Within r2SCAN, a (10-10)-oriented RhNi<sub>2</sub>Mg<sub>3</sub>La<sub>3</sub> surface [P-62m] (ISPIN = 1) is found to have a vacuum work function of 2.73 eV.

a (113)-oriented Al<sub>13</sub>Ti<sub>5</sub>Hf<sub>2</sub> surface [P4/mmm] was studied in r2SCAN, where its vacuum work function equals 4.22 eV.

a (103)-oriented ThCr2Si2-type Co<sub>2</sub>ScSi<sub>2</sub> surface (ISPIN = 1) was studied in r2SCAN, where its vacuum work function equals 4.46 eV.

a (20-21)-oriented Ru<sub>3</sub>Ni<sub>2</sub>La surface [P6/mmm] was studied in r2SCAN, where its vacuum work function equals 3.74 eV.

Within r2SCAN, a (10-14)-oriented Al<sub>3</sub>C surface [R-3m] is found to have a vacuum work function of 4.00 eV.

The (110) surface of LaNiSi [I41md] (no spin) was studied in r2SCAN, where its vacuum work function equals 3.32 eV.

The (010) surface of InRh3Te2S3 [P212121] was studied in r²SCAN+rVV10, where its vacuum work function equals 4.66 eV.

The (112) surface plane of CoAl (cobalt aluminide) [Imma] was studied in r2SCAN, where its vacuum work function equals 4.69 eV.

Within r2SCAN, a (001)-oriented ReW<sub>2</sub> surface [C2/m] is found to have a vacuum work function of 4.96 eV.

a (131)-oriented HfGeSi surface [Cmcm] was studied in r2SCAN, where its vacuum work function equals 4.41 eV.

a (112)-oriented NiZr<sub>4</sub>Ge surface [I422] (ISPIN = 1) was studied in PBEsol, where its vacuum work function equals 3.68 eV.

a (101)-oriented Ni<sub>2</sub>BaP<sub>4</sub> surface [Fddd] (ISPIN = 1) was studied in r2SCAN, where its vacuum work function equals 3.84 eV.

a (11-2)-oriented Mn<sub>5</sub>Si surface [C2/m] was studied in r2SCAN, where its vacuum work function equals 4.54 eV.

a (100)-oriented GeRuO<sub>4</sub> surface [Cmmm] was studied in r2SCAN, where its vacuum work function equals 5.79 eV.

The (01-12) surface of GeSi7 [R-3m] was studied in r2SCAN, where its vacuum work function equals 5.09 eV.

Within r2SCAN, a (10-10)-oriented Zr<sub>4</sub>CdN<sub>3</sub> surface [P6<sub>3</sub>/mmc] is found to have a vacuum work function of 3.12 eV.

Within r2SCAN, the (210) surface plane of ZrSb<sub>2</sub> (zirconium diantimonide) [Pnma] is found to have a vacuum work function of 4.37 eV.

Within r²SCAN+rVV10, the (100) surface of AgReTe4 [P21/c] is found to have a vacuum work function of 4.81 eV.

The (010) surface of Y2CdGa3Ge [Cmmm] was studied in r2SCAN, where its vacuum work function equals 3.12 eV.

Within r2SCAN, the (112) surface of Mg2Pt4Si [P4/mmm] is found to have a vacuum work function of 4.79 eV.

The (100) surface of NdRuSi2 [P21/m] was studied in r2SCAN, where its vacuum work function equals 2.95 eV.

a (001)-oriented Ta<sub>2</sub>Se surface [P4/ncc] was studied in r²SCAN+D4, where its vacuum work function equals 3.72 eV.

a (010)-oriented Cu<sub>3</sub>La surface [Cmcm] was studied in r2SCAN, where its vacuum work function equals 3.26 eV.

Within r2SCAN, a (0001)-oriented BeRu<sub>3</sub> surface [P6<sub>3</sub>/mmc] is found to have a vacuum work function of 5.00 eV.